Calculated properties

r²SCAN gives ScAuGe (No. 216) (uniaxially strained by -1.6% along [111]) an energy relative to the unstrained cell of 2.646 meV/atom and a uniaxial stress, positive in tension of -2.552 GPa.
GFN1-xTB (tight binding) predicts that Ag4ICl3 (No. 221) has an electron effective mass of 0.62 m_e.
SCAN gives NaFeO6Cl (P312) a hole mass (harmonic mean over directions) of 1.879 m_e and a largest spin moment on one atom of 1.629 μB.
r²SCAN predicts that Li3H3ICl2Br3 (No. 8) has a density of 2.626 g/cm³, a mean distance to the nearest neighbour of 1.936 Å, a lattice constant a of 7.196 Å, a lattice constant b of 12.57 Å, a lattice constant c of 7.364 Å and a β of the conventional cell of 118.9 °.